{"compound": "gas-to-solid reaction forming one NbSi2(s) from NbF5(g) and 13/2 SiH3Cl(g), with 5/4 SiF4(g), 13/4 SiH2Cl2(g) and 13/2 H2(g) as by-products", "method": "rev-vdW-DF2", "remark": "this method missed its lab check, putting depositions too far uphill", "ΔE_el for the reaction [eV]": -4.02, "free energy change of the reaction at 200 °C, 1 bar of each gas [eV]": -5.54, "free energy change of the reaction at 300 °C, 1 bar of each gas [eV]": -5.82, "free energy change of the reaction at 400 °C, 1 bar of each gas [eV]": -6.11}
{"compound": "reaction Rh(acac)(cod)(g) + 3/4 AlH3(N(CH3)3)(g) → Rh(s) + 3/4 AlH3(g) + CH2CO(g) + 23/4 C2H4(g) + 3/4 HCN(g) + CO(g)", "system": "acac: acetylacetonate, cod: 1,5-cyclooctadiene", "method": "r²SCAN+rVV10//rev-vdW-DF2", "remark": "this method missed its lab check, putting depositions too far uphill", "ΔE_el for the reaction [eV]": 8.90, "free energy change of the reaction at 200 °C, 1 bar of each gas [eV]": 1.99, "free energy change of the reaction at 300 °C, 1 bar of each gas [eV]": 0.71, "free energy change of the reaction at 400 °C, 1 bar of each gas [eV]": -0.56}